DFT results

| Compound | Space group | System | Theory | Remark | Isotropic ²⁷Al HFCC [MHz] | Axial part b of the aluminum-27 hyperfine interaction (A∥ = A_iso + 2b) [MHz] |
|---|---|---|---|---|---|---|
| alpha-Al₂O₃ | R3̄c, #167 | Cu-N pair (Cuᵢ–N_{O}), charge +3, spin 3/2, about C1 symmetry, nucleus: Al with 5 O at 1.78 to 2.03 Å, 1 N at 1.99 Å and 1 Cu at 2.28 Å, 1.99 Å from the atom with the most spin | PBEsol on HSE06 geometries | the isotropic part lacks core polarization | -7.87 | 0.92 |
| AlN | - | Ti-Si pair (Ti_{Al}–Si_{Al}), charge -1, spin 3/2, about C1 symmetry, nucleus: Al with 4 N at 1.84 to 1.95 Å, 2.9 Å from the atom with the most spin | DD-PBE0 on HSE06 geometries | the isotropic part lacks core polarization | 1.23 | 2.49 |